Q: What does r2SCAN+rVV10 give for the band of the Si-O stretch of O bonded to Hf and Si (mixed with the motion of the slab's own bonds; the lower in wavenumber of 2 such; one mode per cell) at the reacting site before the step O-H* + (O)2Hf(C5H5)(NMe2)* → (O)3Hf(C5H5)* + HNMe2 (earlier: HfCp(NMe2)3 binds at O-H and loses NMe2 as HNMe2, then the grafted group loses NMe2 as HNMe2 to another O-H) on amorphous SiO2 surface model (OH coverage = 4.1 nm⁻²) (lateral cell size 1.5 nm²) (remark: not checked against measurements; one small patch, and a learned potential made the glass)?
A: The IR band intensity per simulation cell (electric field along the surface normal) is 0.4 km/mol.

Q: What does PBEsol give for the band of the Si-H stretch of SiH bonded to three Si (2 modes per cell) at the reacting site after the step Ga(CH3)3(g) → Ga(CH3)2* + CH3* (at two bonded surface atoms (bare Si and bare Si)) on otherwise H-passivated (110) surface of Si (lateral cell size 1.3 nm²) (remark: not checked against measurements; the product may have lower forms)?
A: The IR band intensity per simulation cell (electric field along the surface normal) is 17 km/mol.

Task: estimate the PBEsol result for the band of the O-H stretch of hydrogen-bonded OH bonded to Ga and In (one mode per cell) at the reacting site before the step O-H* + HfCl4 → O-HfCl3* + HCl on amorphous InGaZnO4 surface model (OH coverage = 6.9 nm⁻²) (lateral cell size 1.2 nm²) (remark: not checked against measurements; one small patch, and a learned potential made the glass).
Answer: IR band intensity per simulation cell (electric field along the surface normal) 8.9 km/mol

Q: What does rev-vdW-DF2 give for the band of the antisymmetric stretch of H bonded to two B (one mode per cell) at the reacting site after the step N-H* + B2H6 → N-B2H5* + H2 on β-Si3N4(0001) with surface densities of 6.0 nm⁻² for NH2 and 6.0 nm⁻² for NH (lateral cell size 1.5 nm²) (remark: not checked against measurements; the product may have lower forms)?
A: The IR band intensity per simulation cell (electric field along the surface normal) is 1.4 km/mol.